Relaxed structures from a DFT study of a Ga vacancy near the interface of Si3N4 on the polar faces of Al0.25Ga0.75N

They can include metastable forms and reference structures, such as a clean host or a free molecule. Learned potentials proposed many of the starting structures, and made any amorphous part.

A periodic cell (Al40Ga109H42N292Si100, charge +1), relaxed in HSE06:
583
Lattice="11.0371 11.4701 0 -11.9201 11.4701 0 -0.3003 -0.2072 23.7841" pbc="T T T"
H -4.188 10.322 0.018
H 7.287 10.326 0.015
N 0.032 6.639 0.52
N -1.723 12.676 0.472
N 9.755 12.674 0.467
N -0.402 18.104 0.53
N -2.308 4.413 0.672
N -2.745 15.881 0.673
N 0.748 3.527 0.833
N 2.125 8.915 0.829
N -0.917 9.688 0.823
N -7.173 11.077 0.767
N 4.306 11.082 0.767
N -4.927 13.453 0.801
N 6.55 13.455 0.802
N -8.091 14.189 0.829
N 3.391 14.189 0.828
N 0.31 14.997 0.832
N -5.826 16.501 0.752
N 5.646 16.501 0.76
N 1.682 20.372 0.842
N -1.358 21.154 0.823
N -3.177 7.378 0.914
N -6.235 8.044 0.911
N 5.246 8.053 0.897
N -3.614 18.847 0.915
N -4.009 10.425 1.005
N 7.47 10.427 1.002
N -10.283 11.884 0.953
N 1.195 11.895 0.954
N 2.658 17.279 0.961
N 3.094 5.813 1.052
Ga -3.173 13.972 1.236
Ga 8.302 13.972 1.236
Al 0.401 1.674 1.339
Ga -1.346 7.867 1.325
Al -2.229 10.977 1.314
Al 9.25 10.972 1.311
Ga -1.778 19.329 1.327
Ga 2.568 4.082 1.447
Ga -0.535 4.885 1.376
Ga -3.65 5.578 1.434
Al 4.786 6.281 1.434
Ga 1.766 7.077 1.35
Al 0.836 10.2 1.416
Ga -5.383 11.747 1.419
Ga 6.095 11.75 1.419
Ga -8.555 12.359 1.421
Ga 2.922 12.37 1.43
Al -0.037 13.156 1.351
Ga -6.228 14.668 1.381
Ga 5.244 14.666 1.392
Ga -0.966 16.346 1.388
Ga -4.081 17.047 1.434
Al 4.321 17.741 1.449
Ga 1.345 18.522 1.369
Al 0.396 21.657 1.418
Ga -4.494 8.636 1.541
Ga 6.991 8.638 1.536
Ga -7.579 9.329 1.491
Ga 3.902 9.338 1.489
Ga 2.137 15.567 1.452
N -2.255 10.943 3.233
N 9.229 10.94 3.231
N -3.128 13.989 3.249
N 0.356 1.751 3.256
N -2.684 2.52 3.251
N -0.52 4.859 3.29
N 4.857 6.343 3.349
N 1.71 7.14 3.341
N -1.383 7.849 3.289
N 0.857 10.087 3.324
N -0.085 13.232 3.269
N -6.259 14.8 3.345
N -0.955 16.32 3.303
N -1.816 19.313 3.289
N 0.419 21.546 3.328
N 2.569 4.057 3.426
N -3.655 5.552 3.361
N -6.653 6.332 3.371
N -4.533 8.619 3.45
N 6.954 8.62 3.446
N -7.583 9.323 3.418
N 3.897 9.323 3.416
N -5.397 11.68 3.37
N 6.086 11.678 3.368
N -8.43 12.426 3.373
N 3.053 12.428 3.379
N 5.22 14.795 3.353
N 2.134 15.526 3.4
N -4.088 17.02 3.361
N 1.29 18.584 3.368
Al 3.05 5.862 3.787
Ga 0.789 3.523 3.912
Ga -2.281 4.293 3.941
Ga -0.935 9.655 3.924
Ga -10.235 11.915 3.902
Ga 1.244 11.926 3.909
Ga -1.821 12.716 3.936
Ga 9.654 12.713 3.932
Ga -4.92 13.487 3.917
Ga 6.555 13.487 3.921
Ga -8.02 14.232 3.947
Ga -2.712 15.759 3.944
Al 2.599 17.3 3.913
Ga -1.375 21.117 3.925
Ga -0.04 6.618 3.977
Ga -3.154 7.347 3.972
Al -6.264 8.079 4.01
Al 5.224 8.088 4.005
Al 2.134 8.868 3.987
Ga -4.026 10.438 3.966
Ga 7.454 10.44 3.962
Ga -7.135 11.142 4.028
Ga 4.345 11.149 4.03
Ga 3.462 14.228 3.984
Ga 0.363 14.995 3.96
Al -5.823 16.532 3.961
Al 5.644 16.528 3.969
Ga -0.474 18.079 3.988
Ga -3.587 18.815 3.97
Al 1.697 20.322 3.993
N 3.064 6.105 5.716
N 0.52 3.467 5.835
N 2.557 17.311 5.843
N -1.389 1.22 5.89
N -2.243 4.305 5.896
N -0.039 6.567 5.936
N -3.147 7.362 5.911
N -6.285 8.122 5.891
N 5.202 8.139 5.887
N -9.314 8.847 5.897
N 2.157 8.873 5.892
N -0.945 9.656 5.878
N -4.056 10.455 5.92
N 7.423 10.457 5.916
N -10.226 11.917 5.888
N 1.254 11.939 5.885
N -1.817 12.697 5.89
N -4.914 13.425 5.896
N 6.547 13.429 5.896
N -7.838 14.036 5.865
N 3.454 14.221 5.927
N 0.334 15.016 5.916
N -2.664 15.771 5.897
N -5.804 16.514 5.854
N 5.661 16.511 5.855
N -0.473 18.028 5.939
N -3.583 18.832 5.909
N -1.387 21.118 5.879
N -7.104 11.109 5.983
N 4.37 11.131 5.982
Ga -2.722 2.498 6.51
Al -0.546 4.85 6.544
Ga -3.623 5.565 6.496
Ga 4.82 6.329 6.519
Al 1.679 7.142 6.498
Ga -1.38 7.889 6.533
Ga -4.506 8.646 6.504
Ga 6.986 8.65 6.503
Al -7.583 9.346 6.523
Al 3.895 9.37 6.519
Ga -10.652 10.125 6.548
Ga 0.823 10.166 6.546
Ga -2.27 10.921 6.542
Ga 9.206 10.906 6.543
Al -5.369 11.68 6.531
Al 6.106 11.685 6.528
Ga -3.14 13.969 6.511
Ga 5.226 14.727 6.53
Ga 2.129 15.52 6.519
Al -0.933 16.272 6.521
Ga -4.03 17.033 6.496
Ga 4.328 17.785 6.513
Al 1.28 18.557 6.488
Ga -1.805 19.34 6.532
Ga 0.379 1.678 6.578
Ga -8.482 12.364 6.591
Ga 3.013 12.437 6.56
Ga -0.053 13.213 6.554
Ga -6.186 14.746 6.558
N -0.491 4.793 8.424
N -3.655 5.553 8.432
N 1.72 7.096 8.376
N -4.534 8.624 8.448
N 6.947 8.624 8.446
N -7.556 9.319 8.413
N 3.922 9.325 8.409
N -5.383 11.684 8.436
N 6.097 11.683 8.433
N -0.928 16.258 8.417
N -4.094 17.02 8.431
N 1.284 18.561 8.379
N 0.414 1.688 8.532
N -2.72 2.499 8.452
N -6.653 6.31 8.472
N 4.83 6.312 8.468
N -1.374 7.91 8.474
N -10.634 10.185 8.52
N 0.843 10.191 8.518
N -2.268 10.913 8.493
N 9.21 10.908 8.493
N -8.496 12.451 8.535
N 2.982 12.468 8.522
N -0.023 13.17 8.524
N -3.157 13.97 8.453
N -6.277 14.749 8.498
N 5.19 14.751 8.488
N 2.17 15.475 8.479
N -1.815 19.377 8.473
N 2.617 3.992 8.741
Ga -2.295 4.307 9.035
Ga -0.044 6.607 9.039
Ga -3.168 7.358 9.019
Al -6.255 8.08 9.031
Al 5.227 8.095 9.028
Ga -2.717 15.778 9.031
Ga -0.48 18.069 9.026
Ga -3.605 18.827 9.018
Ga -1.404 1.224 9.115
Al -5.376 5.029 9.053
Ga 3.032 5.861 9.091
Ga -9.326 8.848 9.112
Ga 2.154 8.869 9.111
Ga -4.049 10.404 9.088
Ga 7.425 10.406 9.088
Ga -7.157 11.11 9.075
Ga 4.311 11.134 9.063
Ga -1.827 12.703 9.11
Ga -4.921 13.458 9.101
Ga 6.536 13.466 9.092
Al -7.97 14.169 9.132
Al 3.456 14.226 9.101
Ga 0.403 14.984 9.131
Al -5.807 16.501 9.064
Ga 2.579 17.28 9.091
Ga 0.786 3.495 9.152
Ga -0.921 9.695 9.194
Al -10.205 11.909 9.185
Al 1.277 11.925 9.167
Ga -1.363 21.157 9.195
N -5.351 4.995 10.945
N -3.136 7.377 10.925
N -6.267 8.079 10.916
N 5.21 8.079 10.913
N -0.46 18.107 10.948
N -3.579 18.846 10.924
N -2.285 4.31 10.954
N 2.965 5.841 11.039
N -0.019 6.637 10.954
N -4.048 10.407 11.05
N 7.429 10.406 11.048
N -7.212 11.038 11.011
N 4.266 11.042 11.001
N -8.007 14.219 11.021
N 3.461 14.231 11
N -2.724 15.78 10.952
N -5.792 16.465 10.951
N 2.522 17.308 11.036
N -1.414 1.289 11.054
N 0.809 3.487 11.143
N -9.302 8.801 11.078
N 2.177 8.803 11.074
N -10.237 11.914 11.097
N 1.245 11.918 11.087
N -1.85 12.761 11.051
N -4.878 13.446 11.066
N 6.596 13.447 11.06
N 0.379 14.963 11.126
N -0.922 9.751 11.21
N -1.366 21.22 11.211
Ga -0.519 4.865 11.54
Ga -0.95 16.331 11.529
Al -2.696 2.575 11.581
Ga -3.622 5.617 11.587
Ga -6.697 6.266 11.56
Ga 4.787 6.269 11.566
Ga -1.385 7.899 11.608
Ga -4.497 8.591 11.567
Ga 6.983 8.591 11.566
Al -7.553 9.254 11.606
Al 3.926 9.261 11.603
Ga -5.453 11.632 11.601
Ga 6.022 11.634 11.594
Al -0.086 13.175 11.646
Al -3.128 14.046 11.581
Ga -6.239 14.695 11.649
Ga 5.226 14.694 11.631
Ga -4.055 17.086 11.586
Ga -1.823 19.363 11.605
Al 0.346 1.694 11.661
Al 1.665 7.073 11.682
Ga -8.448 12.417 11.723
Ga 3.034 12.433 11.704
Al 1.226 18.536 11.677
Ga 2.603 4.05 11.787
Ga -2.348 11.025 11.759
Ga 9.127 11.02 11.763
Ga 2.163 15.524 11.783
Ga -10.54 10.105 11.875
Ga 0.942 10.117 11.87
H 0.228 1.49 13.236
H -0.204 12.972 13.224
H -8.237 12.578 13.299
H 3.262 12.584 13.285
N -2.535 2.944 13.385
N -5.823 11.5 13.432
N 5.654 11.493 13.426
N -2.977 14.413 13.385
N -0.685 5.197 13.46
N -3.403 5.764 13.498
N -6.469 6.099 13.455
N 5.006 6.101 13.458
N 1.386 7.155 13.549
N -1.494 7.81 13.497
N -4.504 8.272 13.452
N 6.974 8.27 13.45
N -1.125 16.666 13.454
N -3.845 17.233 13.498
N 0.944 18.624 13.547
N -1.935 19.278 13.495
N -7.426 8.683 13.555
N 4.053 8.685 13.552
N 2.948 4.276 13.659
N -6.345 14.608 13.741
N 5.129 14.606 13.732
N 2.507 15.747 13.658
N -9.909 9.829 13.814
N 1.57 9.831 13.812
N -2.898 11.473 13.808
N 8.579 11.471 13.807
H -0.021 4.532 13.886
Si -2.33 4.562 13.935
H -7.22 9.615 13.947
H 4.259 9.618 13.944
H 6.099 14.86 13.946
Si -2.767 16.033 13.932
H -0.46 16.002 13.879
Si -3.089 7.407 14.011
Si -5.994 7.609 14.043
Si 5.484 7.612 14.045
H -5.377 14.866 13.96
Si -3.53 18.876 14.009
Si -0.221 6.839 14.119
Si -0.661 18.307 14.116
Si -7.373 16.121 14.222
Si 4.107 16.119 14.217
H 0.451 2.646 14.312
Si 2.379 8.346 14.316
H 0.011 14.118 14.307
Si 1.936 19.813 14.316
H -2.158 10.982 14.361
H 9.318 10.98 14.362
Si -4.52 11.193 14.493
Si 6.955 11.193 14.49
Si -6.299 12.825 14.47
Si 5.17 12.822 14.457
Si -3.073 13.196 14.57
Si 8.402 13.195 14.57
N 0.554 3.39 15.01
N 0.114 14.86 15.008
Si 2.173 3.906 15.128
Si -10.58 10.605 15.111
Si 0.898 10.605 15.11
Si 1.733 15.377 15.125
N -4.65 12.86 15.158
N 6.823 12.859 15.15
N -10.39 12.277 15.38
N 1.087 12.276 15.379
N -0.805 10.654 15.53
N -1.245 22.125 15.53
N -2.276 4.314 15.601
N -2.715 15.785 15.598
N -3.02 7.854 15.715
N -8.55 14.217 15.709
N 2.928 14.216 15.706
N -3.462 19.324 15.714
N -1.375 1.838 15.766
N -5.795 7.656 15.753
N 5.684 7.656 15.754
N -4.893 10.18 15.789
N 6.585 10.181 15.787
N 4.219 11.947 15.769
N -7.257 11.95 15.774
N -1.815 13.309 15.768
N -0.392 6.789 15.868
N 4.257 16.309 15.947
N -0.833 18.259 15.866
Si -0.862 3.459 16.029
N -8.675 8.049 16.005
N 2.805 8.049 16.005
Si -1.3 14.93 16.026
N -7.223 16.31 15.95
Si -0.094 0.81 16.136
Si -0.534 12.28 16.137
Si -8.894 12.656 16.145
Si 2.584 12.655 16.143
H -2.442 5.102 16.21
H -2.88 16.574 16.207
N 1.941 5.256 16.253
Si -4.449 8.59 16.291
Si 7.03 8.592 16.291
N 1.501 16.726 16.252
Si -1.678 7.584 16.75
Si -7.11 7.933 16.746
Si 4.368 7.935 16.747
N -10.197 10.023 16.747
N 1.28 10.022 16.746
Si -2.119 19.053 16.748
Si -6.211 10.869 16.78
Si 5.267 10.87 16.777
Si -7.39 14.82 16.846
Si 4.089 14.819 16.843
H -5.505 13.536 16.931
H 5.971 13.532 16.928
Si 0.486 5.753 17.007
Si 0.046 17.223 17.006
Si 3.433 5.4 17.057
Si -0.369 10.2 17.149
Si 2.993 16.869 17.055
Si -0.81 21.671 17.149
Si -8.973 9.164 17.446
Si 2.506 9.166 17.446
N -7.24 9.58 17.376
N 4.238 9.581 17.376
N -0.413 4.217 17.469
N -0.853 15.687 17.468
N -6.234 13.837 17.583
N 5.244 13.835 17.581
H -4.67 6.054 17.696
H -5.113 17.526 17.697
N -1.184 8.917 17.788
N -9.331 12.834 17.789
N 2.148 12.832 17.787
N -1.625 20.387 17.786
N -0.145 0.317 17.859
N -2.079 6.433 17.944
N -0.587 11.785 17.86
N -2.521 17.903 17.942
N 4.047 6.709 17.952
N -4.402 8.773 18.006
N 7.077 8.773 18.005
N -5.079 11.596 18.032
N 6.397 11.596 18.032
N 3.606 18.178 17.951
N 3.491 4.013 18.063
N 3.051 15.482 18.06
H -9.893 12.099 18.19
H 1.589 12.095 18.189
N 0.601 6.75 18.438
N 0.159 18.221 18.438
H -3.17 13.616 18.511
H 8.297 13.62 18.535
Si -3.992 17.468 18.65
Si -3.55 5.998 18.651
Si -4.114 10.365 18.73
Si 7.363 10.366 18.729
Si -9.25 14.207 18.798
Si 2.23 14.206 18.795
Si -1.418 3.896 18.907
Si -1.859 15.365 18.905
N -1.829 2.214 18.977
Si -6.017 12.755 19.01
Si 5.458 12.755 19.009
N -2.27 13.683 18.976
N -3.124 4.435 19.202
Si -0.913 6.519 19.228
N -9.372 8.849 19.183
N 2.107 8.85 19.183
N -3.567 15.903 19.196
Si -1.354 17.988 19.227
Si -1.117 0.688 19.272
Si -1.557 12.158 19.274
N -2.505 10.677 19.353
N 8.973 10.677 19.35
Si -1.374 9.302 19.487
Si -1.816 20.772 19.485
Si -4.982 8.13 19.567
Si 6.498 8.129 19.568
Si 4.27 6.285 19.671
Si 3.827 17.754 19.67
N 1.297 3.036 19.826
Si 1.6 7.27 19.783
N -6.943 11.412 19.81
N 4.536 11.409 19.811
N 0.858 14.506 19.825
Si 1.158 18.74 19.785
N -0.547 4.985 19.934
N -0.99 16.453 19.932
N -8.112 13.771 19.984
N 3.372 13.768 19.977
N -6.5 16.382 20.029
N 4.978 16.381 20.027
N 2.56 5.866 20.126
N -3.986 6.866 20.1
N -6.589 7.932 20.119
N 4.892 7.93 20.12
N 2.118 17.336 20.125
N -4.425 18.335 20.1
N -1.586 7.78 20.169
N -4.842 9.758 20.169
N 6.637 9.757 20.169
N -5.527 13.959 20.225
N 5.953 13.96 20.224
N -2.027 19.249 20.168
Si -4.378 4.06 20.292
Si -4.817 15.528 20.289
N -0.028 9.893 20.438
Si -9.764 10.067 20.42
Si 1.716 10.068 20.422
N -9.785 11.794 20.359
N 1.695 11.794 20.358
N -0.471 21.364 20.435
Si 1.126 4.665 20.466
Si 0.684 16.134 20.466
Si -6.697 9.745 20.649
Si -7.029 14.843 20.61
Si 4.45 14.842 20.61
Si 4.781 9.745 20.65
Si -8.152 12.206 20.653
Si 3.327 12.207 20.652
Si 1.125 1.604 20.903
Si 0.685 13.074 20.903
N -0.492 0.939 20.996
H -0.386 10.705 20.954
N -0.933 12.409 20.996
H -0.829 22.176 20.951
Si -2.793 7.379 21.317
H 0.148 8.228 21.345
Si -3.231 18.848 21.317
H -0.296 19.695 21.346
N 0.692 7.367 21.395
N 0.252 18.837 21.397
N -8.34 9.895 21.516
N 3.138 9.892 21.518
Si -4.219 10.094 21.766
Si 7.26 10.092 21.766
N -4.137 4.327 22.031
N -3.547 11.747 22.021
N 7.93 11.748 22.016
N -4.572 15.796 22.028
N 0.774 4.834 22.183
N -1.941 6.031 22.207
N -3.284 8.743 22.178
N 8.197 8.743 22.177
N 0.331 16.302 22.18
N -2.377 17.503 22.211
N -5.95 10.153 22.253
N 5.53 10.151 22.254
H -4.354 12.298 22.331
H 7.123 12.3 22.323
N -7.856 12.414 22.332
N 3.624 12.414 22.329
N -7.415 15.119 22.268
N 4.063 15.117 22.265
Si -1.67 1.256 22.368
N 1.663 2.3 22.395
N -1.373 3.038 22.381
H -6.025 6.143 22.391
H 5.462 6.145 22.388
Si -2.11 12.727 22.372
N 1.223 13.77 22.393
N -1.813 14.506 22.38
Si -0.177 6.242 22.479
Si -0.611 17.712 22.488
Si -2.528 4.409 22.681
Si -2.962 15.878 22.682
Si -7.429 10.83 22.8
Si 4.051 10.833 22.8
Si -6.153 16.224 22.779
Si 5.315 16.224 22.787
Si 0.362 3.353 22.889
Si -8.502 13.886 22.888
Si 2.977 13.886 22.89
Si -0.075 14.822 22.892
H 1.897 8.712 23.594
H -1.265 9.464 23.585
H 1.45 20.152 23.606
H -1.706 20.928 23.585
H -3.533 7.339 23.689
H -6.503 7.888 23.676
H 4.982 7.915 23.663
H -3.966 18.805 23.689
